DFT results

1. LiBC (space group P63/mmc): r2SCAN ρ_calc 2.17 g cm⁻³, formation energy with respect to competing phases -87 meV/atom, cohesive energy 5.58 eV atom⁻¹
2. Pd7Se2 (space group No. 14): r2SCAN ρ_calc 10.54 g cm⁻³, formation energy with respect to competing phases 17 meV/atom, cohesive energy 3.92 eV atom⁻¹, DOS at E_F 0.47 per eV per atom
3. Ca3MgS4 (space group Cmmm): r2SCAN ρ_calc 2.61 g cm⁻³, formation energy with respect to competing phases 35 meV/atom, cohesive energy 4.70 eV atom⁻¹
4. Zn2OH(OH) (space group No. 31): r2SCAN ρ_calc 4.27 g cm⁻³, formation energy with respect to competing phases 63 meV/atom, cohesive energy 3.24 eV atom⁻¹
5. YCuTe2 (space group P3m1): r2SCAN+rVV10 ρ_calc 6.09 g cm⁻³, formation energy with respect to competing phases 30 meV/atom, cohesive energy 4.40 eV atom⁻¹
6. Ag3Al5S9 (space group No. 1): r2SCAN ρ_calc 3.38 g cm⁻³, formation energy with respect to competing phases 54 meV/atom, cohesive energy 4.08 eV atom⁻¹
7. Lu6Y4Te15 (space group C2/m): r2SCAN+D4 ρ_calc 6.52 g cm⁻³, formation energy with respect to competing phases 48 meV/atom
8. CuW3Mo3O18 (space group No. 143): r2SCAN ρ_calc 5.42 g cm⁻³, cohesive energy 5.88 eV atom⁻¹, DOS at E_F 0.117 per eV per atom
9. GaTeI (space group No. 58): r2SCAN ρ_calc 4.75 g cm⁻³, formation energy with respect to competing phases -30 meV/atom, cohesive energy 2.63 eV atom⁻¹ [experimental value: GaTeI (phase not stated): density 4.75 g/cm³]
10. Ti3TaW2C6 (space group No. 186): r2SCAN ρ_calc 10.24 g cm⁻³, formation energy with respect to competing phases 22 meV/atom, cohesive energy 7.66 eV atom⁻¹, DOS at E_F 0.23 per eV per atom
11. V8Ge5C4 (space group No. 187): r2SCAN ρ_calc 6.59 g cm⁻³, formation energy with respect to competing phases 20 meV/atom, cohesive energy 5.60 eV atom⁻¹, DOS at E_F 0.58 per eV per atom
12. CsMgTaO4 (space group I-4): r2SCAN ρ_calc 4.32 g cm⁻³, formation energy with respect to competing phases 57 meV/atom, cohesive energy 5.93 eV atom⁻¹